First-principles data

Within DFT-HSE06, monoclinic BaMgPtO₃ in C2/m is found to have an average Mg-site bond length (7 nearest neighbors) of 2.404 Å.